Calculated properties

gas-phase reaction GeH2(OH2) → GeH2 + H2O / a collision-limit estimate on ωB97M(2)//PBE0-D3(BJ) (remark: not checked against measurements) / common logarithm of an upper bound on the high-pressure-limit rate constant in s⁻¹ at 200 °C: 10.4 / common logarithm of an upper bound on the high-pressure-limit rate constant in s⁻¹ at 300 °C: 11.3 / common logarithm of an upper bound on the high-pressure-limit rate constant in s⁻¹ at 400 °C: 11.9
gas-phase reaction [GaMe2(OMe)]2 → 2 GaMe2(OMe) / a collision-limit estimate on CCSD(T)//PBE0-D3(BJ) (remark: not checked against measurements) / common logarithm of an upper bound on the high-pressure-limit rate constant in s⁻¹ at 200 °C: -1.2 / common logarithm of an upper bound on the high-pressure-limit rate constant in s⁻¹ at 300 °C: 2.4 / common logarithm of an upper bound on the high-pressure-limit rate constant in s⁻¹ at 400 °C: 4.9
the gas-phase reaction In(triaz) → In + triaz, triaz: 1,3-diisopropyltriazenido / a collision-limit estimate on ωB97M-V//PBE0-D3(BJ) (remark: not checked against measurements; unsure, as CCSD(T) disagrees; spin-orbit coupling is treated only roughly) / common logarithm of an upper bound on the high-pressure-limit rate constant in s⁻¹ at 200 °C: -16.6 / common logarithm of an upper bound on the high-pressure-limit rate constant in s⁻¹ at 300 °C: -10.8 / common logarithm of an upper bound on the high-pressure-limit rate constant in s⁻¹ at 400 °C: -6.7
gas-phase reaction GaH2(NiPr2) → GaH2 + NiPr2 / a collision-limit estimate on ωB97M-V//PBE0-D3(BJ) (remark: not checked against measurements) / common logarithm of an upper bound on the high-pressure-limit rate constant in s⁻¹ at 200 °C: -17.0 / common logarithm of an upper bound on the high-pressure-limit rate constant in s⁻¹ at 300 °C: -10.7 / common logarithm of an upper bound on the high-pressure-limit rate constant in s⁻¹ at 400 °C: -6.3
gas-phase reaction Be(NH2)2 → Be(NH2) + NH2 / a collision-limit estimate on ωB97M-V//PBE0-D3(BJ) (remark: not checked against measurements) / common logarithm of an upper bound on the high-pressure-limit rate constant in s⁻¹ at 200 °C: -36.9 / common logarithm of an upper bound on the high-pressure-limit rate constant in s⁻¹ at 300 °C: -27.4 / common logarithm of an upper bound on the high-pressure-limit rate constant in s⁻¹ at 400 °C: -20.6
gas-phase reaction Nb(nPr)Cl4 → NbCl4 + nPr / a collision-limit estimate on PBE0-D3(BJ) (remark: not checked against measurements) / common logarithm of an upper bound on the high-pressure-limit rate constant in s⁻¹ at 200 °C: 3.5 / common logarithm of an upper bound on the high-pressure-limit rate constant in s⁻¹ at 300 °C: 6.4 / common logarithm of an upper bound on the high-pressure-limit rate constant in s⁻¹ at 400 °C: 8.4
the gas-phase reaction SiH2(NMe2)2 → SiH(NMe2)2 + H / a collision-limit estimate on ωB97M(2)//PBE0-D3(BJ) (remark: not checked against measurements) / common logarithm of an upper bound on the high-pressure-limit rate constant in s⁻¹ at 200 °C: -25.7 / common logarithm of an upper bound on the high-pressure-limit rate constant in s⁻¹ at 300 °C: -18.2 / common logarithm of an upper bound on the high-pressure-limit rate constant in s⁻¹ at 400 °C: -12.9
the gas-phase reaction Ag(hfac)(vtms) → Ag(hfac) + SiMe3(vinyl), hfac: hexafluoroacetylacetonato, vtms: vinyltrimethylsilane / a collision-limit estimate on ωB97M(2)//PBE0-D3(BJ) (remark: not checked against measurements) / common logarithm of an upper bound on the high-pressure-limit rate constant in s⁻¹ at 200 °C: 4.7 / common logarithm of an upper bound on the high-pressure-limit rate constant in s⁻¹ at 300 °C: 7.3 / common logarithm of an upper bound on the high-pressure-limit rate constant in s⁻¹ at 400 °C: 9.1
gas-phase reaction Ti(MeCp)(NMe2)3 → Ti(MeCp)(NMe2)2 + NMe2 / a collision-limit estimate on PBE0-D3(BJ) (remark: not checked against measurements) / common logarithm of an upper bound on the high-pressure-limit rate constant in s⁻¹ at 200 °C: -8.1 / common logarithm of an upper bound on the high-pressure-limit rate constant in s⁻¹ at 300 °C: -3.2 / common logarithm of an upper bound on the high-pressure-limit rate constant in s⁻¹ at 400 °C: 0.2
gas-phase reaction Y(NCO)3 → Y(NCO)2 + NCO / a collision-limit estimate on ωB97M(2)//PBE0-D3(BJ) (remark: not checked against measurements) / common logarithm of an upper bound on the high-pressure-limit rate constant in s⁻¹ at 200 °C: -37.5 / common logarithm of an upper bound on the high-pressure-limit rate constant in s⁻¹ at 300 °C: -27.7 / common logarithm of an upper bound on the high-pressure-limit rate constant in s⁻¹ at 400 °C: -20.7
gas-phase reaction AgMe → Ag + Me / a collision-limit estimate on PBE0-D3(BJ) (remark: not checked against measurements) / common logarithm of an upper bound on the high-pressure-limit rate constant in s⁻¹ at 200 °C: -3.2 / common logarithm of an upper bound on the high-pressure-limit rate constant in s⁻¹ at 300 °C: 0.2 / common logarithm of an upper bound on the high-pressure-limit rate constant in s⁻¹ at 400 °C: 2.5
gas-phase reaction TaCl4(OMe) → TaCl3(OMe) + Cl / a collision-limit estimate on PBE0-D3(BJ) (remark: not checked against measurements) / common logarithm of an upper bound on the high-pressure-limit rate constant in s⁻¹ at 200 °C: -24.3 / common logarithm of an upper bound on the high-pressure-limit rate constant in s⁻¹ at 300 °C: -17.0 / common logarithm of an upper bound on the high-pressure-limit rate constant in s⁻¹ at 400 °C: -12.0
the gas-phase reaction CuF2 → CuF + F / a collision-limit estimate on ωB97M(2)//PBE0-D3(BJ) (remark: not checked against measurements) / common logarithm of an upper bound on the high-pressure-limit rate constant in s⁻¹ at 200 °C: -20.0 / common logarithm of an upper bound on the high-pressure-limit rate constant in s⁻¹ at 300 °C: -13.6 / common logarithm of an upper bound on the high-pressure-limit rate constant in s⁻¹ at 400 °C: -9.1
gas-phase reaction LaCp2Ph → LaCp2 + Ph / a collision-limit estimate on CCSD(T)//PBE0-D3(BJ) (remark: not checked against measurements; a large T1 diagnostic) / common logarithm of an upper bound on the high-pressure-limit rate constant in s⁻¹ at 200 °C: -18.8 / common logarithm of an upper bound on the high-pressure-limit rate constant in s⁻¹ at 300 °C: -12.3 / common logarithm of an upper bound on the high-pressure-limit rate constant in s⁻¹ at 400 °C: -7.7
gas-phase reaction BMe2I → BMeI + Me / a collision-limit estimate on CCSD(T)//PBE0-D3(BJ) (remark: not checked against measurements) / common logarithm of an upper bound on the high-pressure-limit rate constant in s⁻¹ at 200 °C: -28.7 / common logarithm of an upper bound on the high-pressure-limit rate constant in s⁻¹ at 300 °C: -20.4 / common logarithm of an upper bound on the high-pressure-limit rate constant in s⁻¹ at 400 °C: -14.6
gas-phase reaction Zr(OMe)3(OEt) → Zr(OMe)3 + OEt / a collision-limit estimate on ωB97M(2)//PBE0-D3(BJ) (remark: not checked against measurements) / common logarithm of an upper bound on the high-pressure-limit rate constant in s⁻¹ at 200 °C: -31.8 / common logarithm of an upper bound on the high-pressure-limit rate constant in s⁻¹ at 300 °C: -22.7 / common logarithm of an upper bound on the high-pressure-limit rate constant in s⁻¹ at 400 °C: -16.2
gas-phase reaction AlBr3(C2H4) → AlBr3 + C2H4 / a collision-limit estimate on PBE0-D3(BJ) (remark: not checked against measurements) / common logarithm of an upper bound on the high-pressure-limit rate constant in s⁻¹ at 200 °C: 11.0 / common logarithm of an upper bound on the high-pressure-limit rate constant in s⁻¹ at 300 °C: 12.0 / common logarithm of an upper bound on the high-pressure-limit rate constant in s⁻¹ at 400 °C: 12.7
the gas-phase reaction SiBr4 → SiBr3 + Br / a collision-limit estimate on ωB97M-V//PBE0-D3(BJ) (remark: not checked against measurements) / common logarithm of an upper bound on the high-pressure-limit rate constant in s⁻¹ at 200 °C: -22.2 / common logarithm of an upper bound on the high-pressure-limit rate constant in s⁻¹ at 300 °C: -15.2 / common logarithm of an upper bound on the high-pressure-limit rate constant in s⁻¹ at 400 °C: -10.3
gas-phase reaction ScCl3(NH3) → ScCl3 + NH3 / a collision-limit estimate on ωB97M(2)//PBE0-D3(BJ) (remark: not checked against measurements) / common logarithm of an upper bound on the high-pressure-limit rate constant in s⁻¹ at 200 °C: -0.3 / common logarithm of an upper bound on the high-pressure-limit rate constant in s⁻¹ at 300 °C: 2.7 / common logarithm of an upper bound on the high-pressure-limit rate constant in s⁻¹ at 400 °C: 4.8
the gas-phase reaction Hf(NMe2)3(acac) → Hf(NMe2)2(acac) + NMe2, acac: acetylacetonato / a collision-limit estimate on ωB97M-V//PBE0-D3(BJ) (remark: not checked against measurements) / common logarithm of an upper bound on the high-pressure-limit rate constant in s⁻¹ at 200 °C: -14.7 / common logarithm of an upper bound on the high-pressure-limit rate constant in s⁻¹ at 300 °C: -8.6 / common logarithm of an upper bound on the high-pressure-limit rate constant in s⁻¹ at 400 °C: -4.4
gas-phase reaction GeCl2(NMe2)2 → GeCl(NMe2)2 + Cl / a collision-limit estimate on ωB97M-V//PBE0-D3(BJ) (remark: not checked against measurements) / common logarithm of an upper bound on the high-pressure-limit rate constant in s⁻¹ at 200 °C: -26.1 / common logarithm of an upper bound on the high-pressure-limit rate constant in s⁻¹ at 300 °C: -18.5 / common logarithm of an upper bound on the high-pressure-limit rate constant in s⁻¹ at 400 °C: -13.1
the gas-phase reaction MoCl4(OH) → MoCl4 + OH / a collision-limit estimate on ωB97M(2)//PBE0-D3(BJ) (remark: not checked against measurements) / common logarithm of an upper bound on the high-pressure-limit rate constant in s⁻¹ at 200 °C: -10.8 / common logarithm of an upper bound on the high-pressure-limit rate constant in s⁻¹ at 300 °C: -6.0 / common logarithm of an upper bound on the high-pressure-limit rate constant in s⁻¹ at 400 °C: -2.6
gas-phase reaction TaO(NEtMe)3 → TaO(NEtMe)2 + NEtMe / a collision-limit estimate on PBE0-D3(BJ) (remark: not checked against measurements) / common logarithm of an upper bound on the high-pressure-limit rate constant in s⁻¹ at 200 °C: -19.9 / common logarithm of an upper bound on the high-pressure-limit rate constant in s⁻¹ at 300 °C: -12.8 / common logarithm of an upper bound on the high-pressure-limit rate constant in s⁻¹ at 400 °C: -7.9
the gas-phase reaction Si(CH2SiMe3)(NMe2)3 → Si(NMe2)3 + CH2SiMe3 / a collision-limit estimate on ωB97M-V//PBE0-D3(BJ) (remark: not checked against measurements) / common logarithm of an upper bound on the high-pressure-limit rate constant in s⁻¹ at 200 °C: -22.0 / common logarithm of an upper bound on the high-pressure-limit rate constant in s⁻¹ at 300 °C: -14.3 / common logarithm of an upper bound on the high-pressure-limit rate constant in s⁻¹ at 400 °C: -8.9
the gas-phase reaction SbBr3 → SbBr2 + Br / a collision-limit estimate on PBE0-D3(BJ) (remark: not checked against measurements) / common logarithm of an upper bound on the high-pressure-limit rate constant in s⁻¹ at 200 °C: -12.7 / common logarithm of an upper bound on the high-pressure-limit rate constant in s⁻¹ at 300 °C: -7.5 / common logarithm of an upper bound on the high-pressure-limit rate constant in s⁻¹ at 400 °C: -3.9
gas-phase reaction CH2I2 → CH2I + I / a collision-limit estimate on CCSD(T)//PBE0-D3(BJ) (remark: not checked against measurements) / common logarithm of an upper bound on the high-pressure-limit rate constant in s⁻¹ at 200 °C: -6.4 / common logarithm of an upper bound on the high-pressure-limit rate constant in s⁻¹ at 300 °C: -2.3 / common logarithm of an upper bound on the high-pressure-limit rate constant in s⁻¹ at 400 °C: 0.5
gas-phase reaction Zr(NHMe)(NMe2)3 → Zr(NMe2)3 + NHMe / a collision-limit estimate on PBE0-D3(BJ) (remark: not checked against measurements) / common logarithm of an upper bound on the high-pressure-limit rate constant in s⁻¹ at 200 °C: -22.4 / common logarithm of an upper bound on the high-pressure-limit rate constant in s⁻¹ at 300 °C: -15.2 / common logarithm of an upper bound on the high-pressure-limit rate constant in s⁻¹ at 400 °C: -10.2
gas-phase reaction GaCl(OH)2 → Ga(OH)2 + Cl / a collision-limit estimate on PBE0-D3(BJ) (remark: not checked against measurements) / common logarithm of an upper bound on the high-pressure-limit rate constant in s⁻¹ at 200 °C: -28.5 / common logarithm of an upper bound on the high-pressure-limit rate constant in s⁻¹ at 300 °C: -20.6 / common logarithm of an upper bound on the high-pressure-limit rate constant in s⁻¹ at 400 °C: -15.1
gas-phase reaction Si(OH)3 → Si(OH)2 + OH / a collision-limit estimate on ωB97M(2)//PBE0-D3(BJ) (remark: not checked against measurements) / common logarithm of an upper bound on the high-pressure-limit rate constant in s⁻¹ at 200 °C: -18.5 / common logarithm of an upper bound on the high-pressure-limit rate constant in s⁻¹ at 300 °C: -12.3 / common logarithm of an upper bound on the high-pressure-limit rate constant in s⁻¹ at 400 °C: -8.0
gas-phase reaction SiHF3 → SiHF2 + F / a collision-limit estimate on PBE0-D3(BJ) (remark: not checked against measurements) / common logarithm of an upper bound on the high-pressure-limit rate constant in s⁻¹ at 200 °C: -54.1 / common logarithm of an upper bound on the high-pressure-limit rate constant in s⁻¹ at 300 °C: -41.5 / common logarithm of an upper bound on the high-pressure-limit rate constant in s⁻¹ at 400 °C: -32.7
gas-phase reaction FeCpI(CO)2 → FeCpI(CO) + CO / a collision-limit estimate on PBE0-D3(BJ) (remark: not checked against measurements; a ground state's spin is unsure) / common logarithm of an upper bound on the high-pressure-limit rate constant in s⁻¹ at 200 °C: 6.8 / common logarithm of an upper bound on the high-pressure-limit rate constant in s⁻¹ at 300 °C: 8.9 / common logarithm of an upper bound on the high-pressure-limit rate constant in s⁻¹ at 400 °C: 10.4
gas-phase reaction Zr(NMe2)3(OSiH3) → Zr(NMe2)3 + OSiH3 / a collision-limit estimate on ωB97M-V//PBE0-D3(BJ) (remark: not checked against measurements) / common logarithm of an upper bound on the high-pressure-limit rate constant in s⁻¹ at 200 °C: -44.1 / common logarithm of an upper bound on the high-pressure-limit rate constant in s⁻¹ at 300 °C: -33.1 / common logarithm of an upper bound on the high-pressure-limit rate constant in s⁻¹ at 400 °C: -25.3